Within r²SCAN+rVV10, the reaction MoCp2H2 → MoH(C5H5)2* + H* (MoCp2H2 = bis(cyclopentadienyl)dihydridomolybdenum) on clean copper (111) surface (A = 0.88 nm² per cell) (remark: not checked against measurements) is found to have a ΔE_rxn (separated reactants → adsorbed products) of -1.11 eV.

Within rev-vdW-DF2, the surface step RuCl2(CO)3(ads) → RuCl(CO)3(ads) + Cl(ads) on CsCl-structured RuSi(110) with mixed Ru/Si termination (remark: this method puts whole depositions too far uphill) is found to have a ΔrE for separately adsorbed species of -0.16 eV.

The reaction [C2H3O2]* + Hf(MeCp)2Me(OMe) → Me* + [C2H3O2]Hf(MeCp)2(OMe) (Hf(MeCp)2Me(OMe) = methoxo(methyl)bis(methylcyclopentadienyl)hafnium) at a full inhibitor layer of acetic acid (bound by AcOH + OH* → C2H3O2* + H2O; 3.4 per nm²), less one molecule per cell, on amorphous SiO2 with 4.1×10¹⁴ OH/cm² (A = 1.45 nm² per cell) was studied in r²SCAN+rVV10 (remark: not checked against measurements; one patch of a glass that a learned potential made; the separated products may be too high; the slab has a lower form), where its reaction energy from the separated reactants to the separated products equals -0.70 eV.

*CH3NCH2 → *CH3NCH + *H over Mo(110) was studied in r²SCAN+rVV10//rev-vdW-DF2 (remark: not checked against measurements), where its ΔrE for separately adsorbed species equals -0.75 eV.